Calculations on Zn replacing Sn in rutile stannic oxide (charge state +2, spin S = 2, roughly C2v local symmetry) with DD-PBE0 on HSE06 geometries (remark: a lower, rearranged state exists) yield a spin population summed over all O atoms of 4.05 electrons, a spin population summed over all Sn atoms of -0.06 electrons and a spin population summed over all Zn atoms of 0.01 electrons.
With r2SCAN, we obtain for interstitial H (charge -1) in amorphous In-Zn oxide (In:Zn = 5:1) (remark: not checked against measurements; a learned potential made the glass; with the core hole its sign may differ; some sites aren't minima in HSE06; some sites include a lasting rearrangement of the glass; most sites probably have a lower form) a site-to-site 1σ variation in the initial-state O 1s CLS for 30 sites, each an average over O within 4 Å of the defect, relative to the same atoms without the defect of 0.09 eV.
Calculations on gaseous TeCl(OSiMe3) (name: chloro(trimethylsiloxo)tellurium) with G0W0@ωB97X-D3(BJ)//ωB97X-D3(BJ) (remark: not checked against measurements) yield a BE of occupied level 8 (levels counted from the highest, degeneracies grouped) of 13.3 eV, a BE of occupied level 9 (levels counted from the highest, degeneracies grouped) of 13.7 eV, a BE of occupied level 10 (levels counted from the highest, degeneracies grouped) of 14.2 eV, a BE of occupied level 11 (levels counted from the highest, degeneracies grouped) of 14.6 eV, a BE of occupied level 12 (levels counted from the highest, degeneracies grouped) of 14.8 eV and a BE of occupied level 13 (levels counted from the highest, degeneracies grouped) of 16.3 eV.
With PBEsol ΔSCF on r2SCAN+rVV10 geometries, we obtain for a Sb atom (in C8H24GeO2SbSi2; bonded to Ge and 2 Si) of the adsorbed product of the step O-Ge(OMe)3* + Sb(SiMe3)3 → O-Ge(OMe)2(Sb(SiMe3)2)* + SiMe3(OMe) (earlier: Ge(OMe)4 binds at O-H and loses OMe as MeOH) on hydroxylated α-cristobalite SiO2(101) (single silanols, 4.9 OH/nm²) (coverage = 0.61/nm2) (remark: not checked against measurements; the product may have lower forms; less sure, as electrons probably drifted into a level that the hole pulls down) a core-level Sb 3d5/2 binding-energy shift (relative to Sb bonded to 3 Si in gaseous Sb(SiMe3)3) of 1.02 eV.
With ωB97X-D3(BJ), we obtain for the gas-phase formation of SiF(OH)3 and HF from SiF2(OH)2 and H2O by protonolysis a Si-O distance (new bond, first product) of 1.63 Å, a Mayer bond order of the new Si-O bond in the first product of 1.25, a Hirshfeld partial charge on the Si atom of the first product of 0.59 e, a H–F internuclear separation for the new bond in the second-listed product of 0.93 Å and a Mayer bond index for the H-F bond formed in the second product of 0.97.
With rev-vdW-DF2 with HSE06 band edges, we obtain for Pd replacing Ta in B-tantalum(V) oxide (Δμ_i = 0 for all elements, relative to the elemental phases) (remark: not checked against measurements) an E_form (E_F at midgap) of 9.66 eV and a ground-state defect charge for E_F − E_V = E_g/2 of -1 e.
With rev-vdW-DF2//r2SCAN+rVV10, we obtain for the reaction N-H* + N-Ga(NH2)2* → (N)2Ga(NH2)* + NH3 (condensation; following N-H* + GaMe3 → N-GaMe2* + CH4 and then N-GaMe2* + NH3 → N-GaMe(NH2)* + CH4 and then N-GaMe(NH2)* + NH3 → N-Ga(NH2)2* + CH4; the grafted Ga is bonded to one N and one NH2 of the surface) on AlN(10-10), with one NH2 on each top Al and one H on each top N (0.93 nm² cell) (remark: not checked against measurements) a barrier height of 0.79 eV, a reverse reaction barrier relative to the adsorbed product state of 0.37 eV and an energetic span of the reaction path, desorption included (largest rise from any state to a later one) of 1.77 eV.
With ωB97M-V//ωB97X-D3(BJ), we obtain for the gas-phase dissociation CrO2(NMe2)2⁺ → CrO(NMe2)2⁺ + O (remark: not checked against measurements; the double hybrid and the other functionals disagree; spin-contaminated) a ΔE_diss(0 K) of 4.16 eV.
Calculations on a Ga atom (bonded to 4 O; 3.53 Å from the defect) at an O vacancy with one H 2.7 Å away (charge -1; as H on metal; the missing O was bonded to 1 In and 2 Ga; the metals nearest to the vacant site are Ga at 0.8 Å, In at 2.3 Å, Ga at 2.8 Å, Ga at 3.2 Å and Ga at 3.5 Å) in amorphous In-Ga-O with In:Ga = 1:2 with HSE06 on r2SCAN geometries (remark: such values missed their lab check; a learned potential made the glass; metals trap two of the electrons, and in HSE06 such forms are almost never as stable as charge +1) yield a ⁷¹Ga quadrupolar coupling constant C_Q of 15.8 MHz.
Calculations on a Ca–vacancy defect pair (Ca(Hf)–V(O)) in monoclinic hafnium dioxide (charge -1, spin 1/2, on the O site with 3 Hf at a mean 2.08 Å, about C1 symmetry, nucleus: O with 3 Hf at 2.06 to 2.11 Å, 2.11 Å from the atom with the most spin) with r2SCAN on HSE06 geometries yield a net unpaired spin inside the atomic Voronoi polyhedron of 0.053 electrons.
With harmonic transition-state theory on RPBE//rev-vdW-DF2, we obtain for the dissociation step *CH2CH → *CH2 + *CH on the (100) facet of Ir a log10 k_fwd (s⁻¹) at 200 °C of 4.1, a log10 k_fwd (s⁻¹) at 300 °C of 5.7, a log10 k_fwd (s⁻¹) at 400 °C of 6.8 and a log10 of the backward rate constant in site⁻¹ s⁻¹ at 300 °C and unit coverages of 1.5.
Calculations on the cleavage of the Si–H bond in the SiGe cluster model SiH(GeH3)(OH)-H by aqueous F⁻ (explicit solvation by 3 further H2O, 1 mol dm⁻³ etchant, by an associative mechanism) with r2SCAN-D4/SMD//B3LYP-D4 (remark: this method missed its lab check; the change with temperature is unreliable; rough, as its top isn't a saddle) yield a log10 of the pseudo-first-order Eyring rate constant per bond in s⁻¹ at 80 °C and 1 mol/L etchant of 0.8.
With HSE06 on r2SCAN geometries, we obtain for a Zn atom (with a share of the trapped electrons; neighbours O at 1.96, 2.01 and 2.04 Å; nearest metal In at 2.61 Å; 1.57 Å from the defect) at an O vacancy (charge 0; the missing O was bonded to 1 In and 3 Zn; nearest metals Zn at 1.6 Å, In at 1.6 Å, Zn at 2.2 Å, Zn at 2.8 Å and In at 3.3 Å) in amorphous In-Zn-O with In:Zn = 1:2 (remark: such values missed their lab check; a learned potential made the glass; it may ionize in a larger cell) a C_Q (e²qQ/h) of ⁶⁷Zn of 14.1 MHz and a η (EFG) of 0.68.
With r2SCAN with HSE06 band edges, we obtain for Pt replacing Cd in zinc-blende cadmium(II) sulfide (under the most favourable growth conditions for the dopant, Δμ_Pt = -0.14 eV and Δμ_Cd = -0.66 eV relative to the elemental phases) (remark: not converged with the cell's size; an unsure finite-size correction; not checked against measurements) a defect formation energy at the valence band maximum (q = +3) of 1.75 eV.
Calculations on an O atom (neighbours Zn at 1.94 Å (which has 3 O), Zn at 2.01 Å (4 O), Zn at 2.01 Å (5 O), Zn at 2.04 Å (4 O); 3.33 Å from the defect) at interstitial H (charge -1; as H on metal; nearest metals Zn at 1.7 Å, Zn at 1.7 Å, Zn at 2.6 Å, In at 2.6 Å and In at 3.3 Å) in amorphous In-Zn-O with In:Zn = 1:5 with HSE06 ΔSCF on r2SCAN geometries (remark: not checked against measurements; a learned potential made the glass; usually not the lowest form at this charge; without the cell's charged background, about 0.2 eV higher per unit of positive charge) yield an O 1s core-level binding energy shift relative to the O average in the defect-free film of 0.29 eV.
With PBEsol on HSE06 geometries, we obtain for a Ga–Hf defect pair (Ga(Al)–Hf(Al)) in theta-aluminium oxide (charge 0, spin 1/2, on the Al site with 4 O at a mean 1.77 Å and the Al site with 6 O at a mean 1.93 Å, about C1 symmetry, nucleus: Ga with 4 O at 1.86 to 1.87 Å, part of the defect, 2.93 Å from the atom with the most spin) (remark: this charge is never the stable one; the isotropic part lacks core polarization) a Fermi contact term for ⁶⁹Ga of 752 MHz and an anisotropic part (A∥ − a_iso)/2 of the ⁶⁹Ga hyperfine interaction of 25.3 MHz.
With DD-r2SCAN, we obtain for a B–S defect pair (B(C)–S(C)) in 4H-carborundum (space group P63mc, no. 186) (energetically preferred configuration in each charge state) (remark: not checked against measurements) an algebraically smallest eigenvalue of P_ij, the elastic dipole tensor, in the +1 charge state with E_F at the valence-band edge (positive if the crystal expands) of 17.1 eV, an intermediate principal value of the elastic dipole tensor (positive = expansive) for charge state +1, Fermi level at the VBM of 22.9 eV and a largest principal value of the elastic dipole tensor in charge state +1 with the Fermi level at the VBM (positive for lattice expansion) of 22.9 eV.
Calculations on the reaction Sc(MeCp)3(g) + 1/2 Si2H6(g) → ScSi(s) + 3 cyclo[C(CH2)CHCHCHCH](g) + 3 H2(g) with ωB97M-V with measured sublimation enthalpies and rev-vdW-DF2's formation energy of the solid (remark: this method missed its lab check) yield a heat of reaction at 298 K (ΔH) of 5.26 eV.
Calculations on the reaction Ge(OH)3-OH + HF + H3O⁺ (Ge–O cleavage, aq) (3 more waters included explicitly, 1 mol dm⁻³ etchant with its components already associated, proceeds associatively) with ωB97M-V/C-PCM//B3LYP-D4 (remark: this method missed its lab check) yield a G(reactant complex) − G(separated reactants) at 25 °C of 26.0 kJ/mol, a free energy of activation from the separated reactants to the first transition state at 25 °C (Ge–F bond formation with 2 hydrogen transfers) of 34.6 kJ/mol, a ΔG(INT) vs. separated reactants (adduct, 25 °C) of -5.0 kJ/mol, a ΔG(isolated reactants → transition state 2) for cleavage of the Ge–O bond at 25 °C of 10.0 kJ/mol and a ΔG of the product complex vs. separated reactants (25 °C) of 6.4 kJ/mol.
With r2SCAN+rVV10, we obtain for the band of the bend of OH bonded to two Zr (the higher in wavenumber of 2 such; 3 modes per cell) at the reacting site after the step O-H* + SiMe3(NMe2) → O-SiMe3* + HNMe2 on (001) facet of monoclinic ZrO2 hydroxylated to 7.5 bridging OH sites per nm² (cell covering 1.1 square nanometres) (remark: not checked against measurements; the product may have lower forms) an IR intensity per cell with the field normal to the surface of 4.0 km/mol.
Calculations on a Zn atom (with a share of the trapped electrons; neighbours O at 1.92, 2.06 and 2.10 Å; nearest metal Zn at 2.40 Å; 2.42 Å from the defect) at an O vacancy holding one H (charge -1; as H on metal; the missing O was bonded to 2 Ga and 2 Zn; nearest metals Ga at 1.7 Å, Zn at 2.1 Å, Ga at 2.3 Å, Zn at 2.4 Å and Zn at 2.8 Å) in amorphous Ga-Zn-O with Ga:Zn = 1:1 with r2SCAN (remark: a learned potential made the glass; it may ionize in a larger cell; metals trap two of the electrons) yield a Δn_s in the atomic sphere relative to the same atom without the defect of 0.09.
Calculations on gaseous Hf(OMe)3(OSiMe3)⁺ (doublet, cation of: trimethoxo(trimethylsiloxo)hafnium) with ωB97X-D3(BJ) yield a Hirshfeld spin population summed over the trimethylsilanolate ligand of 0.99.
With PBE0-D3(BJ) on r2SCAN+rVV10 geometries, we obtain for the reaction Sr-O + H2 → Sr-H + H-O of one molecule with one Sr-O bond in amorphous SrTiO3 (at one 2.36 Å bond picked as typical, with the attacked Sr bonded to 8 O, and the leaving O to 1 Ti and 3 Sr at angles of 102°, 110° and 118° to the bond) (remark: barely checked against measurements; a learned potential made the glass; other bonds change too; probably about 0.2 eV too low, to judge by coupled cluster on molecules; the search is unsure in glasses with a metal; reducing the cations instead may be far more favourable; the attacked bond doesn't fully break) a transition-state energy relative to the gas-phase molecule and pristine glass of 1.53 eV.
Calculations on the reaction Ti(CH3)Cp2* → Ti(CH3)(Cp)* + (Cp)* on Si/Ti-terminated C54-TiSi2(131) (axes a < b < c) with optB88-vdW//rev-vdW-DF2 (remark: this method puts whole depositions too far uphill; an adsorbate's ring lies on the surface, and has nearly left its metal) yield a reaction energy at infinite separation of the adsorbed species of -1.46 eV.